ωB97M-V//ωB97X-D3(BJ) predicts that the gas-phase dissociation SnCl4(NCMe)⁻ (in loosely held pieces) → SnCl3(NCMe)⁻ (as loosely held pieces) + Cl (NCMe: acetonitrile) (remark: not checked against measurements) has a dissociation energy at 0 K of 1.82 eV.
ωB97M-V//ωB97X-D3(BJ) gives the gas-phase dissociation Mo(NtBu)Me2⁻ → Mo(NtBu)Me⁻ + CH3 (remark: not checked against measurements; a ground state's spin is unsure) a dissociation energy at 0 K of 2.53 eV.
ωB97M-V//ωB97X-D3(BJ) gives the gas-phase dissociation AlMe2(NEt2)⁻ → AlMe(NEt2)⁻ + CH3 (remark: not checked against measurements; the ion is at best metastable) a dissociation energy at 0 K of 2.27 eV.
ωB97M-V//ωB97X-D3(BJ) gives the fragmentation pathway [AsFCl]⁺ → AsF + [Cl]⁺ (gas phase) (remark: not checked against measurements) a dissociation energy at 0 K of 7.53 eV.
ωB97M-V//ωB97X-D3(BJ) predicts that the gas-phase reaction CClBrI⁻ → CClBr + I⁻ (remark: not checked against measurements) has a dissociation energy at 0 K of 0.88 eV.
ωB97M-V//ωB97X-D3(BJ) predicts that the gas-phase reaction SiHF3⁻ → SiF3 + H⁻ (remark: not checked against measurements; the ion is at best metastable) has a dissociation energy at 0 K of 2.78 eV.
ωB97M-V//ωB97X-D3(BJ) gives the unimolecular decomposition of the isolated TaO(NH2) cation to TaO + NH2⁺ (remark: not checked against measurements) a dissociation energy at 0 K of 7.86 eV.
ωB97M-V//ωB97X-D3(BJ) predicts that the gas-phase dissociation In(hmds)⁻ → In⁻ + hmds (hmds: bis(trimethylsilyl)amido) (remark: not checked against measurements; an atom's spin-orbit lowering may be too small) has a dissociation energy at 0 K of 3.58 eV.